r2SCAN+rVV10 gives Cd$_3$K$_2$Te$_4$ (Pnma, No. 62) a mass per unit volume of 4.93 g/cm³, an E$_{hull}$ (compound itself excluded from the hull) of -4 meV/atom and a cohesive energy E$_c$ of 2.57 eV/atom. When Cd3K2Te4 (orthorhombic) is measured, the density is 4.93 g/cm³ (193 K, calculated from X-ray cell).

DFT (PBEsol) predicts that the (210) surface of BaPdSi (P213) has a surface energy of 1.0 J/m^2.

r2SCAN meta-GGA gives corundum-type Co$_2$O$_3$ a weighted surface energy γ̄ (Wulff shape) of 1.94 J/m^2, a fractional area of the dominant set of symmetry-equivalent faces on the Wulff polyhedron of 70 %, a flatness of the equilibrium crystal habit of 1.06, a particle elongation (Gibbs–Wulff construction) of 1, an equilibrium morphology sphericity of 0.89 and an E$_f$ of a 5 nm nanoparticle of -1.188 eV/atom.

r2SCAN+rVV10 predicts that Se$_3$SnSr$_2$ (C2/m, No. 12) has a shear modulus of 29 GPa and an elastic modulus of 72 GPa.

r2SCAN meta-GGA predicts that CaNd2Os3Si9 (I4mm) has an E$_f$ of -0.6 eV/atom.

r2SCAN meta-GGA gives a neutral Zr vacancy in Zr3MnPd12 (P4/mmm) (Zr-rich) an E$_f$ of 4.2 eV.

r2SCAN meta-GGA gives the (001) surface of TaAgAl (P2/m) a surface energy of 0.9 J/m^2.

r2SCAN meta-GGA predicts that CuNiZn$_2$ (P4/mmm, No. 123) has a cell volume per atom of 12 Å³ per atom.

r2SCAN meta-GGA predicts that CaMg$_5$N$_4$ (P6$_3$/mmc, No. 194) has a K$_0$ of 103 GPa.

r2SCAN meta-GGA predicts that the NiSnYb(100) surface (Pnma, No. 62) (nonmagnetic calculation) has a work function Φ of 2.7 eV.

r2SCAN meta-GGA predicts that AlMnNaO$_4$ (Pmmn, No. 59) has a largest atomic magnetic moment of 2.55 Bohr magnetons, a saturation magnetic polarisation J$_s$ of 0.00 T and a magnetic energy difference ΔE = E$_{other}$ − E$_{FM}$ (lowest-energy other order) of -5 meV per magnetic atom.

r2SCAN meta-GGA predicts that Mg2VO3 (Immm) has a largest atomic magnetic moment of 2.13 Bohr magnetons, a saturation magnetic polarisation J$_s$ of 0.00 T and a magnetic energy difference ΔE = E$_{other}$ − E$_{FM}$ (lowest-energy other order) of -223 meV per magnetic atom.

r2SCAN+rVV10 predicts that MgPb$_3$Se$_4$ (R-3m, No. 166) has a net magnetization of 0.0 μ_B/atom.

DFT (PBEsol) gives the Co$_2$Ga$_2$GeSn(01-12) surface (R3m, No. 160) (nonmagnetic calculation) a surface energy of 1.1 J/m^2.

r2SCAN meta-GGA predicts that a neutral oxygen vacancy in AlMgO$_8$V$_4$ (F-43m, No. 216) (O-rich limit) has an E$_f$ of 5.8 eV.

r2SCAN meta-GGA predicts that Cu$_3$Pd$_{12}$Sn$_4$ (P6$_3$/m, No. 176) has a shear modulus of 36 GPa and an elastic modulus of 101 GPa.